Simulation summary

| Formula | Space group | Theory | Remark | net magnetic moment μ [μB/atom] |
|---|---|---|---|---|
| FeAlTiO5 | No. 36 | r2SCAN+U | - | 0.0 |
| CsNaFe2Si2O8 | No. 4 | r2SCAN+U+rVV10 | - | 0.0 |
| Ni5O8 | C2/m | r2SCAN+U | - | 0.0 |
| Lu4C3 | No. 220 | HSE | - | 0.0 |
| LaAl2N3 | No. 36 | r2SCAN+rVV10 | - | 0.0 |
| ScAsO3 | R-3 | vdW-DF-cx | - | 0.0 |
| Pd5Ag2Au5 | No. 115 | r²SCAN | - | 0.0 |
| LiZnGaO3 | P21 | HSE | - | 0.0 |
| WAlSi | No. 151 | r²SCAN | - | 0.0 |
| CuAsTeSe | Pnma | HSEsol | - | 0.0 |
| Ba5SnBr4 | I4/m | r²SCAN | - | 0.0 |
| HfW24O50 | No. 1 | r2SCAN+U | the magnetic order is undecided | 0.0 |
| NiIr2 | No. 62 | r²SCAN | - | 0.4 |
| SrHgSiS4 | Pnn2 | r2SCAN+rVV10 | - | 0.0 |
| MgAlNOF6 | Imma | HSE06+D3 | - | 0.0 |
| RbHg2AlTe4 | P3121 | r²SCAN | - | 0.0 |